Computed values

According to HSE06+SOC, hole transport in monoclinic BaSn2O2(OH)2 (space group P21/m, monoclinic) has a peak τ-scaled power factor σS²/τ at 300 K of 7.2 ×10¹⁰ W/(m K² s), a peak τ-scaled power factor σS²/τ at 600 K of 15 ×10¹⁰ W/(m K² s) and a peak τ-scaled power factor σS²/τ at 900 K of 21 ×10¹⁰ W/(m K² s).
At the r2SCAN level, V5S8 (space group C2/m) (at 300 K) shows a lattice thermal conductivity (κl) along [100] of 5.2 W/m·K, a lattice thermal conductivity κl in the b direction of 7.4 W/m·K and a lattice thermal conductivity κl in the c direction of 6.2 W/m·K.
According to r2SCAN, MgZn2O3 (space group Cc) has a highest polar longitudinal optical phonon frequency of 637 1/cm.
At the r²SCAN+rVV10 level, rhombohedral AgBiS2 (space group R-3m, rhombohedral) (remark: has imaginary modes; without LO-TO splitting) shows a highest optical phonon frequency at Γ of 355 1/cm.
According to r²SCAN+rVV10, HfSnS4 (space group P2/m) has a phonon free energy Fph(50 K) of 37 meV per atom, a phonon free energy Fph(100 K) of 33 meV per atom, a phonon free energy Fph(200 K) of 16 meV per atom, a phonon free energy Fph(298 K) of -12 meV per atom, a phonon free energy Fph(600 K) of -138 meV per atom and a phonon free energy Fph(1000 K) of -364 meV per atom.
According to r2SCAN, hexagonal Cs2TiGe3O9 (space group P63/m, hexagonal) (evaluated at temperature T = 600 K) has a lattice heat conductivity of 1.3 W/m·K, a lattice contribution to thermal conductivity in the isotopically pure limit of 1.3 W/m·K, a polycrystalline lattice thermal conductivity (100 nm grain size) of 1.2 W/m·K, a phonon thermal diffusivity Dph of 0.54 mm²/s, a volumetric specific heat at constant volume of 2.42 MJ/(m³ K) and a heat-capacity-weighted relative anharmonic linewidth (% of phonon frequency) of 7.1.
At the r2SCAN level, orthorhombic Sc5Pd4Si6 (space group Immm, orthorhombic) shows a mean on-site interatomic force constant (IFC) for Sc of 123 N/m, a mean on-site interatomic force constant (IFC) for Pd of 139 N/m and a mean on-site interatomic force constant (IFC) for Si of 172 N/m.
According to r²SCAN+U and HSE06, monoclinic Na3Co(CO3)(PO4) (space group P21, monoclinic) has an elastic constant C11 of 112 GPa, an elastic constant C12 of 28.4 GPa, an elastic constant C13 of 50.9 GPa, an elastic constant C22 of 119 GPa, an elastic constant C23 of 60.0 GPa and an elastic constant C33 of 154 GPa.
At the r²SCAN+U level, orthorhombic LiCoAsO4 (space group Pnma, orthorhombic) (evaluated at temperature T = 300 K) shows an upper cut-off frequency enclosing 50% of the integrated spectral thermal conductivity κ(ω) for 100 nm grains of 68 1/cm and an upper cut-off frequency enclosing 90% of the integrated spectral thermal conductivity κ(ω) for 100 nm grains of 176 1/cm.
At the r²SCAN+rVV10 and r²SCAN level, orthorhombic HgCd3Se4 (space group Pmn21, orthorhombic) shows an electron–LO-phonon coupling constant αe of 0.352, a binding energy of the electron polaron of 7.1 meV, an electron effective mass including polaronic renormalisation of 0.069 mₑ, a Fröhlich coupling constant α for holes of 1.10, a polaron binding energy for holes of 22 meV and an average longitudinal optical (LO) phonon energy of 20 meV.
According to HSE06+SOC, electrons in CsAg3S2 (space group C2/m) has a peak τ-scaled power factor σS²/τ at 300 K of 2.1 ×10¹⁰ W/(m K² s), a peak τ-scaled power factor σS²/τ at 600 K of 5.6 ×10¹⁰ W/(m K² s) and a peak τ-scaled power factor σS²/τ at 900 K of 9.9 ×10¹⁰ W/(m K² s).
At the r2SCAN level, Sn5O2(PO4)2 (space group P-1) shows an rms displacement of Sn along the a axis at 298 K of 0.126 angstrom, a root mean square displacement (RMSD) of Sn along the crystallographic b axis at 298 K of 0.127 angstrom, a root mean square atomic displacement (Sn, ∥ c, 298 K) of 0.143 angstrom, an rms displacement of P along the a axis at 298 K of 0.125 angstrom, a root mean square displacement (RMSD) of P along the crystallographic b axis at 298 K of 0.111 angstrom and a root mean square atomic displacement (P, ∥ c, 298 K) of 0.118 angstrom.
According to r2SCAN, trigonal InGeO3 (space group P-31m, trigonal) (evaluated at temperature T = 600 K) has an upper cut-off frequency enclosing 50% of the integrated spectral thermal conductivity κ(ω) for 100 nm grains of 73 1/cm and an upper cut-off frequency enclosing 90% of the integrated spectral thermal conductivity κ(ω) for 100 nm grains of 182 1/cm.
At the r2SCAN level, the Al 2p core level of In7AlP8 (space group F-43m) (reference: aluminium, in space group 225) shows a binding energy with respect to the top of the valence band of 72.99 eV, a core-level shift of 0.29 eV, a core-level binding energy shift due to initial-state effects of -0.43 eV and a relaxation contribution to the binding energy shift of 0.72 eV.
At the HSE06+SOC level, CB electrons in monoclinic RhAsP (space group P21/c, monoclinic) shows a peak τ-scaled power factor σS²/τ at 300 K of 39 ×10¹⁰ W/(m K² s), a peak τ-scaled power factor σS²/τ at 600 K of 80 ×10¹⁰ W/(m K² s) and a peak τ-scaled power factor σS²/τ at 900 K of 100 ×10¹⁰ W/(m K² s).
According to PBEsol+SOC, orthorhombic SrAu2 (space group Imma, orthorhombic) has an unscreened plasma energy ħω_pl of 4.5 eV, a root-mean-square Fermi velocity of 0.76 ×10⁶ m/s, a logarithmic average phonon frequency ω_log of 7.6 meV, a λ-weighted rms phonon frequency √⟨ω²⟩ of 9.4 meV, a product λ⟨ω²⟩ of electron-phonon coupling strength and mean-square phonon energy of 21 meV² and a phonon energy ħω where cumulative λ(ω) reaches λ/2 of 6.7 meV.